reaction CoCp(CO)2* → Co(CO)2* + (Cp)* on Si-terminated CoSi2(111) precovered with 6.1 Co per nm², 1.49 nm² cell | harmonic transition-state theory on rev-vdW-DF2 (remark: this method missed its lab check on clean surfaces' barriers; an adsorbed state may be short-lived; it may split as it lands; may be too fast, as any rise to the separated fragments isn't counted; DFT didn't follow the whole path) | 200 °C forward rate constant, log10(k/s⁻¹): 4.0 | 300 °C forward rate constant, log10(k/s⁻¹): 5.7 | 400 °C forward rate constant, log10(k/s⁻¹): 7.0
complex of Cr_Mo and a nearby H adatom in unsupported monolayer 2H-MoSe2 | r²SCAN+rVV10 (remark: the same atoms are lower as another defect; not checked against measurements) | formation energy when neutral (from bcc Cr, H2 gas and bcc Mo): 1.89 eV
O2 on unpassivated, bare Cu(110), coverage 0.93 per nm², reacted: split into 2 × O (on Cu), 1 O-O bond opened | r²SCAN+rVV10 (remark: this method missed its lab check; other products may be lower) | reactive adsorption energy from the gas (negative if exothermic): -3.95 eV
W_Cu at the Al-terminated θ-CuAl2(001)/Ta-terminated WC-type TaN(0001) coincidence interface, substituting for Cu 3.1 Å from the interface plane, one solute atom per 1.08 nm², matched at 3:15 surface cells, rotated by 15°, TaN strained by 0.1% and -3.7% | r2SCAN (remark: not checked against measurements; an idealized interface, with no sites tried inside the TaN) | E_seg relative to a substitutional site in bulk CuAl2 (negative if bound): -1.38 eV
gaseous GeMe3Et, name: ethyltrimethylgermane | CCSD(T)//ωB97X-D3(BJ) (remark: not checked against measurements) | vertical IP: 9.74 eV | adiabatic ionisation energy: 8.66 eV
wurtzite zinc monoxide, Cu at the Zn position complexed with interstitial Li, charge +1, spin 1/2, about C1 symmetry, nucleus: O with 4 Zn at 1.96 to 1.98 Å, 4.87 Å from the atom with the most spin | DD-PBE0 on HSE06 geometries | isotropic hyperfine parameter a for ¹⁷O: -1.30 MHz | ¹⁷O dipolar hyperfine coupling T (A∥ = a_iso + 2T): -0.68 MHz | ¹⁷O quadrupole coupling constant: -0.38 MHz | spin-up minus spin-down electron count in the atom's Voronoi cell: 0.003 electrons
ordered AlSb0.125As0.875 (space group F-43m, cubic), K at the Al position, an ordered alloy, on the 16e site with 4 As neighbours at a mean 2.48 Å | r²SCAN with HSE06 band edges (remark: a further charge may be stable) | most positive thermodynamically stable charge state: 0.00 e | lower limit of the stable charge states: -2 e
Si0.5Ge0.5(100)-(2×1), with one Cl on each dimer atom, etch step Cl2(g) → 2 Cl (together on the site's own Si), with the surface's Ge-Si (the named bond) and Si-Cl parted, and Ge-Cl formed (the first reaction of Cl2 near the Si-Ge back bond of (*Ge)(*Si)SiCl2; once the site has reacted with 1 Cl2), 1.22 nm² cell | transition-state theory on rev-vdW-DF2//r²SCAN+rVV10 (remark: r2SCAN+rVV10 missed its lab check on barriers; a higher saddle may lie on the way; another bond may react more easily; includes the strain of a crowded layer; one random arrangement of the alloy) | lg(r/s⁻¹) per free surface site at 25 °C, starting from the gas at a pressure of 1 Torr: -5.9 | lg(r/s⁻¹) per free surface site at 250 °C, starting from the gas at a pressure of 1 Torr: -2.3 | lg(r/s⁻¹) per free surface site at 600 °C, starting from the gas at a pressure of 1 Torr: -0.3 | log10(k/s⁻¹) from the adsorbed state at 25 °C: 0.8 | log10(k/s⁻¹) from the adsorbed state at 250 °C: 5.4
initially bare NbN(100), after replacing 7.7 N per nm² by O, reaction N(surface) + 1/2 O2(g) → O(surface) + 1/2 N2(g), 0.78 nm² cell | RPBE//r²SCAN+rVV10 (remark: not checked against measurements; a rebuilt layer, which a real surface needn't reach) | average reaction energy from zero to this coverage: -2.08 eV
bixbyite diindium trioxide (space group Ia-3, cubic), N at the O position complexed with Zn at the In position, charge +2, spin 1, on the In site with 6 O at a mean 2.19 Å, about C1 symmetry, nucleus: O with 1 N at 1.26 Å, 1.26 Å from the atom with the most spin | HSE06 | isotropic hyperfine parameter a for ¹⁷O: -27.3 MHz | ¹⁷O dipolar hyperfine coupling T (A∥ = a_iso + 2T): 26.3 MHz | ¹⁷O quadrupole coupling constant: -7.45 MHz | EFG asymmetry (Vxx − Vyy)/Vzz: 0.01 | spin-up minus spin-down electron count in the atom's Voronoi cell: 0.575 electrons | s-projected spin magnetization within the atom's PAW sphere: 0.009 electrons
(-111) facet of monoclinic HfO2, bare before replacement of O by 2 Cl at 1.5 nm⁻², recoil ejection of HfCl from the surface, kick along the outward normal to the group HfCl as a whole with ligands that it shared with its neighbours, which has 6 Hf-O, 1 Hf-Cl and 1 Cl-Hf bonds to the surface and whose Hf lies 2.49 Å below the highest atom, 1.31 nm² cell at 0 K | r2SCAN (remark: not checked against measurements) | single-point removal energy of neutral HfCl with no geometry optimization: 21.60 eV
gas-phase reaction SiCl4 + HBr → SiBrCl3 + HCl | CCSD(T)//ωB97X-D3(BJ) | reaction enthalpy ΔHr (298 K): 6.1 kJ/mol
beta-gallium sesquioxide, Li at the Ga position complexed with Zr at the Ga position, charge 0, spin 1/2, on the Ga site with 4 O at a mean 1.84 Å and the Ga site with 6 O at a mean 2.00 Å, about C1 symmetry, nucleus: Zr with 6 O at 1.92 to 2.29 Å, part of the defect, 4.48 Å from the atom with the most spin | r²SCAN on HSE06 geometries (remark: the isotropic part lacks core polarization; in a test radical the isotropic part was over 25% off the all-electron value) | axial hyperfine parameter b of ⁹¹Zr (defined by A∥ = a + 2b): -0.21 MHz
4H-SiC (space group P63mc), N on C's site next to a vacancy of Si, on the hexagonal site of C and the quasi-cubic site of Si, net spin 1 μB at charge 0 and 2 μB at charge -1 | HISS (remark: may be a broken-symmetry spin state; such values missed their lab check) | emission FWHM at 0 K for electron capture in charge state 0: 0.33 eV | luminescence band width at 0 K for capture of a hole by the defect with charge -1: 0.42 eV
diamond cubic elemental silicon (space group Fd-3m, cubic), interstitial C, net spin 1 μB at charge +1 and 0 μB at charge 0 | DD-r²SCAN (remark: such values missed their lab check) | Franck–Condon relaxation energy in charge state +1 after a vertical transition from charge state 0: 0.10 eV | Huang–Rhys factor S for relaxation in charge state +1 from the geometry of charge state 0: 3.0 | effective phonon energy ħΩ in charge state +1, along the +1/0 configuration coordinate: 33 meV | Franck–Condon relaxation energy in charge state 0 after a vertical transition from charge state +1: 0.11 eV | Huang–Rhys factor S for relaxation in charge state 0 from the geometry of charge state +1: 3.0 | effective phonon energy ħΩ in charge state 0, along the +1/0 configuration coordinate: 35 meV
S at the O site near the interface of a-HfO2 on ML WS2, 6.0 Å into the amorphous HfO2 from interface 1, at a site bonded to 3 Hf | HISS (remark: one site in one model; a metastable level in HSE06; the same calculation in HSE06 missed its lab check) | thermodynamic charge transition level ε(+2/+1) relative to the valence band maximum of monolayer WS2: 1.32 eV | thermodynamic charge transition level ε(+1/0) relative to the valence band maximum of monolayer WS2: 0.07 eV
activated complex in the gas-phase abstraction reaction of Ga(CH3)3 with atomic bromine that yields Ga(CH2)(CH3)2 and HBr, doublet path | ωB97X-D3(BJ) | C···H separation in the bond undergoing cleavage: 2.48 Å | order of the breaking carbon-hydrogen bond from Mayer analysis: 0.04 | forming Br–H bond length: 1.43 Å | Mayer bond order (MBO) of the Br–H bond being formed: 0.94
reaction Rh(MeCp)(chd)* → Rh(cyclo[CH2CHCHCHCHCH])(MeCp)* + H* on Rh(111) precovered with 7.6 CO per nm², 1.57 nm² cell, chd: 1,3-cyclohexadiene | rev-vdW-DF2 (remark: this method missed its lab check on clean surfaces' barriers; the barrier may be too high, as the path starts above the reactants' lowest state) | activation energy (Ea) relative to the adsorbed reactant state: 0.81 eV | difference in gas-referenced transition-state energy between the covered and clean surfaces (covered − clean): -0.65 eV
β-Si3N4(0001), surface coverage 6.0 NH2 nm⁻² and 6.0 NH nm⁻², reaction N-AlCl2* + NH3 + NH3 → N-AlCl(NH2)* + NH3·HCl (co-reactant's ligand exchange; following N-H* + AlCl3 → N-AlCl2* + HCl; the grafted Al is bonded to one N and two NH2 of the surface), 1.50 nm² cell | rev-vdW-DF2//r²SCAN+rVV10 (remark: r2SCAN+rVV10 missed its lab check on barriers; other bonds change too; the saddle covers only part of the step) | reaction barrier starting from an intermediate, E_act: 0.51 eV | TS energy vs. separated reactants: -0.35 eV | activation energy of the reverse reaction starting from an intermediate: 0.66 eV
amorphous Ga-Zn mixed oxide with a molar Ga-to-Zn ratio of 5:1, Zn atom (bonded to 4 O; 3.26 Å from the defect) at an O vacancy with one H 2.1 Å away (charge -1; as H on metal; the missing O was bonded to 3 Ga; the metals nearest to the vacant site are Ga at 1.5 Å, Ga at 1.6 Å, Ga at 2.1 Å, Ga at 3.2 Å and Zn at 3.3 Å) | LAK on r²SCAN geometries (remark: such values missed their lab check; a learned potential made the glass; metals trap two of the electrons) | zinc-67 quadrupolar coupling C_Q: -13.7 MHz
the reaction SiH2(CH3)2* → SiH(CH3)2* + H* on W(110) | harmonic transition-state theory on RPBE//rev-vdW-DF2 (remark: it probably has a faster way to split) | 200 °C forward rate constant, log10(k/s⁻¹): 12.5 | 300 °C forward rate constant, log10(k/s⁻¹): 12.6 | 400 °C forward rate constant, log10(k/s⁻¹): 12.6 | log10(k_rev/s⁻¹) at 300 °C, per site at unit coverages: 10.5 | log10 of the probability of reaction per surface impingement from the gas at 300 °C: 0.0
gaseous SiH3OO, name: silylperoxyl radical | binary-encounter-Bethe (BEB) theory on G0W0 levels//ωB97X-D3(BJ) (remark: not checked against measurements) | total electron-impact ionization cross section at 100 eV: 7.00 Å² | total electron-impact ionization cross section at 200 eV: 5.75 Å² | total electron-impact ionization cross section at 500 eV: 3.47 Å² | total electron-impact ionization cross section at 1000 eV: 2.13 Å²
α-Al2O3 (space group R-3c), interstitial Ta, charge -1, spin 1, about C1 symmetry, nucleus: O with 4 Al at 1.78 to 1.90 Å, part of the defect, 2.94 Å from the atom with the most spin | r²SCAN on HSE06 geometries (remark: this charge is never the stable one; the ground state is unsure) | ¹⁷O quadrupole coupling constant: -2.00 MHz | spin-up minus spin-down electron count in the atom's Voronoi cell: 0.052 electrons
the reaction Ru(Me-amd)2(CO)2* → Ru(Me-amd)(CO)2* + Me-amd* on Ru(0001) precovered with 7.5 O per nm², 1.59 nm² cell, Me-amd: N,N'-dimethylacetamidinate | RPBE//rev-vdW-DF2 (remark: the barrier may be far too high, as the path may not begin at the reactant's lowest pose; the clean surface was searched harder than the layer; it binds differently on the clean surface) | difference in gas-referenced transition-state energy between the covered and clean surfaces (covered − clean): 2.78 eV